We ran HISS + transition-state theory with r2SCAN prefactors on H_i defect in amorphous In-Ga-Zn oxide, cation ratio In:Ga:Zn = 2:3:1 (mean over sites) (remark: a learned potential made the glass; not checked against measurements; in r2SCAN it would probably ionise first at some sites) and found that its log10 of the jump rate in Hz at 100 °C, lowest-barrier H hop between metal neighbours, charge state -1 is -0.1.

When the reaction CoCl2* → CoCl* + Cl* on Si-terminated CoSi2(111) precovered with 9.0 Cl per nm² (1.12 nm² cell) is calculated with harmonic transition-state theory on rev-vdW-DF2 (remark: this method missed its lab check on clean surfaces' barriers; the saddle has no imaginary mode on a rigid slab; the surface itself rearranges; the layer rearranges into a higher form than its reference, and a lower one may exist; may include a further rebuilding of the surface; any barrier to entering the layer is left out; the saddle is mainly another motion than the bond's breaking), the log10 γ (reaction probability per gas-phase collision with the surface, no blocking by the layer, 300 °C) is -2.8.